DFT results

| formula | space group | system | method | remark | result |
|---|---|---|---|---|---|
| CHOH on Ni(111) | - | - | r2SCAN+rVV10//rev-vdW-DF2 | the same calculation in rev-vdW-DF2 missed its lab check | reaction energy to form it from the gases CH4, H2O and H2 1.60 eV |
| CpH adsorbed on Al/Co-terminated CoAl(110) | - | - | r2SCAN+rVV10//rev-vdW-DF2 | the same calculation in rev-vdW-DF2 missed its lab check on binding energies; the slab's lower magnetic state isn't used | harmonic Gibbs free energy of adsorption at 10 Pa and 200 °C -1.00 eV; harmonic Gibbs free energy of adsorption at 10 Pa and 300 °C -0.71 eV; harmonic Gibbs free energy of adsorption at 10 Pa and 400 °C -0.43 eV |
| Mo(110), with half a layer of O in threefold hollows (2×1) | - | Si atom (in ClH2Si; bonded to 2 H and Cl, and to O of the surface) of reacted SiH2Cl2 (split into ClH2Si (on O) and Cl (on Mo)), coverage 0.89 per nm² | PBEsol ΔSCF on r2SCAN+rVV10 geometries | its lab check passed, but had no case like this; other products may be lower | E_B(Si 2p3/2) (E_F = 0, calibrated to one experimental line) 102.03 eV |
| TiC | Fm-3m, #225 | H at a vacancy trap on the Ti sublattice, 5-fold Ti-coordinated H, matrix C moved away from the lattice positions | r2SCAN+rVV10 on rescaled r2SCAN geometries | not checked against measurements; the lone vacancy reconstructs, with host C displaced off the lattice sites | E_b of interstitial H to the vacancy (no ZPE, E_b > 0 for attraction) 1.82 eV; trapping energy of interstitial hydrogen at the vacancy (positive if trapping is favourable, including r2SCAN zero-point energy) 1.96 eV |
| the fcc Cu(111) / 4 atomic planes of rock-salt ZrN(001) / fcc Cu(111) junction | - | listed from the bottom up, matched at 15:8:15 surface cells, strained by up to 1.7%, close-packed rows parallel, the two leads aligned | r2SCAN | an idealized interface | interfacial interlayer distance at the upper ZrN/Cu interface 2.69 angstrom; shortest N-Cu contact at the top Cu-on-ZrN interface 2.56 angstrom; shortest Zr-Cu contact at the top Cu-on-ZrN interface 2.70 angstrom |
| V_As centre in the near-interface region of Al2O3 on cation-terminated In0.5Ga0.5As(001) | - | site bound to 2 Ga and 2 In in In0.5Ga0.5As, 7.9 Å from interface 2, where its lower cation-terminated (001) face meets Al2O3 | HSE06 | one site in one model; one charge is only metastable; the defect moves or rebonds away from this site; not converged with the cell's size; this method missed its lab check | E_t − E_v (-1/-3), In0.5Ga0.5As 1.05 eV; trap depth below the In0.5Ga0.5As conduction band edge, -1/-3 transition -0.53 eV; ε(-1/-3) − E_VBM, a-Al2O3 2.94 eV; energy from the -1/-3 transition level up to the amorphous Al2O3 CBM 2.50 eV |
| Si(100)-(2×1):H,OH (one of each per dimer, OH at the same end of every dimer in a row) | - | band of the Si-O stretch of OH bonded to Si (2 modes per cell) at the reacting site before the step O-H* + Hf(NEtMe)4 → O-Hf(NEtMe)3* + HNEtMe, in-plane cell area of 1.2 nm² | rev-vdW-DF2 | not checked against measurements | IR intensity per cell with the field normal to the surface 110 km/mol |
| reaction Ni(EtCp)* + H* → Ni* + EtCpH* on Al/Ni-terminated NiAl(110) | - | EtCpH: 1-ethylcyclopentadiene | r2SCAN+rVV10//rev-vdW-DF2 | the same calculation in rev-vdW-DF2 missed its lab check; only an estimate, as no saddle converged | ΔE‡ from the separately adsorbed reactants 2.35 eV |
| ZrCl4 adsorbed on α-cristobalite SiO2(101) with 4.9 single silanols per nm² | - | coverage 0.61 per nm², intact | RPA@PBEsol//r2SCAN+rVV10 | not checked against measurements | adsorption energy, negative when adsorption is favourable -0.84 eV |
| a-Si3N4 with 4.3 NH2/nm² and 4.3 NH/nm² | - | WCl5 adsorbed on a full inhibitor layer of acetic acid (bound by AcOH + NH2* → C2H3O2* + NH3; 4.3 per nm²), 1.16 nm² periodic slab, gas held at 10 Pa | transition-state theory on optB88-vdW//r2SCAN+rVV10 | not checked against measurements; one patch of a glass that a learned potential made; the slab has a lower form; with estimated vibrations | lg θ_eq for molecular adsorption at 400 °C, with no reactions considered -6.2 |
| the aqueous cleavage of the Si-O bond of SiF-O at a corner of the cage Si4O6, whose other corners bear H (a cluster model of SiO2) by H3PO4 | - | 3 further explicit waters, etchant at 1 mol/L, associative path | LC-ωPBE-D3(BJ)/SMD//B3LYP-D4 | this method missed its lab check; the change with temperature is unreliable | log10 of the reaction rate per bond in 1/s from the Eyring equation at 80 °C with 1 M etchant 5.7; log10 of the reaction rate per bond in 1/s from the Eyring equation at 160 °C with 1 M etchant 5.1 |
| m-ZrO2 (011) slab in vacuum (P21/c, 8 cation layers) | - | H2O coverage of 2 per 38 Å² on each side | r2SCAN+rVV10 | not checked against measurements; sensitive to the arrangement of H; the k-mesh can miss a band edge | χ (bulk CBM, two-surface average) 2.58 eV |
| [Co(H2O)6]²⁺ + C4H4O4²⁻ = [Co(C4H4O4)(H2O)5] + H2O (aqueous) | - | ligand, in any protonation state: succinate | ωB97M-V/SMD//B3LYP-D4 with 12 explicit outer waters | this method missed its lab check; the method's mean absolute error on like measurements is 1.8 log units | log10 of the stability constant at 25 °C 6.5; ΔG°_rxn(25 °C) -37.0 kJ/mol |
| BH3(OH2) → BH2(OH2) + H (gas phase) | - | - | ωB97M-V//ωB97X-D3(BJ) | not checked against measurements | bond cleavage energy at 0 K 4.42 eV |
| La3Pd4Zn4 | Immm | r2SCAN structure, axes a < b < c | r2SCAN + Boltzmann transport with a constant mean free path | this method missed its lab check; the bands' parts of the mean Hall coefficient nearly cancel, so unequal scattering could change even its sign | Hall carrier density at 295 K from the absolute value of the average Hall coefficient 4.14 ×10²² cm⁻³; Hall mobility per nm of mean free path at 295 K 0.851 cm²/(V s) |
| pristine TiN (100) facet | - | N atom (in C6H18N3Sn; bonded to 2 C and Sn, and to Ti of the surface; one of 2 alike) of reacted Sn(NMe2)4 (split into C6H18N3Sn (on Ti) and C2H6N (on Ti)), surface concentration Γ = 0.86 nm⁻² | r2SCAN ΔSCF on r2SCAN+rVV10 geometries | its lab check passed, but had no case like this; other products may be lower; the hole is probably overscreened in this small cell | E_B(N 1s) (E_F = 0, calibrated to one experimental line) 398.85 eV; E_B(N 1s) − E_B(substrate N 1s) 1.64 eV; final-state (screening) contribution to the N 1s binding energy shift from the substrate line 1.17 eV |
| the reaction C2H2* + O* → CHC* + OH* on Ir(211) | - | - | optB88-vdW//rev-vdW-DF2 | the same calculation in rev-vdW-DF2 missed its lab check | ΔE‡ from the separately adsorbed reactants 1.94 eV |
| pristine MgO (100) facet | - | Cl atom (bonded to Si, and to Mg of the surface) of intact adsorbed SiMe3Cl, surface concentration Γ = 0.71 nm⁻² | PBEsol ΔSCF on r2SCAN+rVV10 geometries | not checked against measurements; at best metastable, as a reacted form is lower | shift in chlorine 2p3/2 binding energy from that of chlorine bonded to silicon in trimethylchlorosilane (TMCS) vapor -0.51 eV |
| gas-phase reaction Cu(NEtMe) → CuH + MeN=CHMe | - | - | ωB97M-V//PBE0-D3(BJ) | not checked against measurements | ΔH_298K for the reaction 42.5 kJ/mol; ΔG (298 K, 1 bar) 1 kJ/mol; ΔG (500 K, 1 bar) -28 kJ/mol; ΔG (700 K, 1 bar) -57 kJ/mol |
| hydroxylated α-Al2O3(0001), with 15.3 bridging OH per nm² | - | reaction O-H* + InMe3 → O-InMe2* + CH4 (first ligand exchange), 1.37 nm² cell | transition-state theory on ωB97M-V//r2SCAN+rVV10 | r2SCAN+rVV10 missed its lab check on barriers | common logarithm of the rate constant in s⁻¹ for the adsorbed reactant to cross the barrier at 400 °C 4.9 |
| rutile SnO2 | - | Os replacing Sn (Os_Sn), charge +2, atom: O with 1 Os at 1.87 Å and 2 Sn at 2.25 Å, 1.9 Å from the defect | HSE06 ΔSCF on r2SCAN geometries | such values missed their lab check | O 1s core-level binding energy shift from the defect-free crystal 1.38 eV |
| brookite TiO2(111) (Pbca, free-standing slab, 2 cation layers) | - | Miller indices referred to a 9.2 × 5.4 × 5.1 Å cell, clean surface | r2SCAN+rVV10 | not checked against measurements | mean bond length in cation plane 1 from the higher-E_vac surface 1.906 angstrom; mean bond length in cation plane 2 from the higher-E_vac surface 1.887 angstrom |
| gas-phase ion-pair formation e⁻ + MgCp(NCO) → MgCp⁺ + NCO⁻ + e⁻ | - | - | ωB97M-V//ωB97X-D3(BJ) | not checked against measurements | thermochemical onset at 0 K 7.87 eV |
| the gas-phase dissociation COBr⁻ (in loosely held pieces) → CO + Br⁻ | - | - | ωB97M-V//ωB97X-D3(BJ) | not checked against measurements | E_diss at 0 K 0.13 eV |
| W(110) (clean surface) | - | reaction [C4H7O]* + Mo(NtBu)2(NMe2)2 → NMe2* + [C4H7O]Mo(NtBu)2(NMe2)* (Mo(NtBu)2(NMe2)2 = bis(tert-butylimido)bis(dimethylamido)molybdenum) at a full inhibitor layer of butanal (bound by butanal → C4H7O* + ½ H2; 4.0 per nm²), less one molecule per cell,, A = 1.48 nm² per cell | r2SCAN+rVV10 | an unconfirmed saddle; its electronic state is in doubt | d(Mo–O) of the reacting pair at the TS 3.81 angstrom; d(Mo–N) of the reacting pair at the TS 3.20 angstrom; d(N–W) of the reacting pair at the TS 2.23 angstrom; d(O–W) of the reacting pair at the TS 2.15 angstrom |
| organosilicate glass (SiCOH) with two methyl groups to three Si (modelled as Si27C18O45H54) | - | reaction Si-O + NH3 → Si-NH2 + H-O of one molecule with one Si-O bond, at one 1.64 Å bond picked for a low transition state, with the attacked Si bonded to 3 O and 1 C, and the leaving O to 2 Si at an angle of 130° to the bond | r2SCAN on r2SCAN+rVV10 geometries | barely checked against measurements; the glass is a bond-switching model; probably about 0.2 eV too low, to judge by coupled cluster on molecules | TS energy (relative to the isolated molecule and bare glass) 1.20 eV; E_TS − E(lowest state of the molecule beside the bond) 1.22 eV |
| tetragonal (P42/nmc) Hf0.5Zr0.5O2 with Gd on 6.25% of the cation sites and compensating vacancies on 1.56% of the O sites | - | clamped to the polar phase's (111) plane at 0% biaxial strain, in its own lowest orientation, one quasi-random Hf15Zr15Gd2O63 cell | r2SCAN+rVV10 | the tetragonal cell is distorted, and is tetragonal only on average | volume per cation 33.75 Å³; mean of the two in-plane normal stresses (positive in tension) 0.6 GPa |
| gas-phase reaction Zr(SiH3)Cl3 → Zr(SiH3)Cl2 + Cl | - | - | CCSD(T)//PBE0-D3(BJ) | not checked against measurements | bond dissociation enthalpy (BDE) at 298 K 495.3 kJ/mol |
| the gas-phase dissociative electron attachment e⁻ + SnMe(NMe2) → Sn(NMe2) + CH3⁻ | - | - | B2GP-PLYP-D3(BJ)//ωB97X-D3(BJ) | not checked against measurements | thermochemical onset at 0 K 2.44 eV |
| dissociation of adsorbed AlCl into adsorbed Al and Cl on Ru(0001) | - | - | optB88-vdW//rev-vdW-DF2 | the same calculation in rev-vdW-DF2 missed its lab check | E_TS − E_IS, with the adsorbed reactant as initial state 0.61 eV; TS energy vs. gas-phase reactant -2.39 eV |
| YAl3N4 | Cm | Ru on Al's site, an ordered alloy, on the 2a site with 4 N neighbours at a mean 1.95 Å | r2SCAN | - | Bader charge of the Ru atom in charge state +3 1.54 e; Bader charge of the Ru atom in charge state +2 1.36 e; Bader charge of the Ru atom in charge state +1 1.16 e; Bader charge of the Ru atom in charge state 0 0.92 e; Bader charge of the Ru atom in charge state -1 0.68 e |
| the reaction CH3CH(CH3)NCCHNC(CH3)CH3* → CH3CH(CH3)NCCH* + CH3C(CH3)N* on Co/Si-terminated CoSi(100) | - | - | r2SCAN+rVV10//rev-vdW-DF2 | not checked against measurements; the slab's lower magnetic state isn't used | reaction energy at infinite separation of the adsorbed species -0.07 eV |